With GGA-PBEsol, we obtain for Ba7CaO8 (P-6m2, No. 187) (remark: doubtful: the cell and its end members may not have kept one structure) an energy of mixing from BaO and CaO in the P63/mmc structure of 41.58 meV/atom.
With rigid-ion Morse (force field), we obtain for BaCa3O4 (P63/mmc, No. 194) (remark: doubtful: the cell and its end members may not have kept one structure) an energy of mixing from BaO and CaO in the P63/mmc structure of 154.3 meV/atom.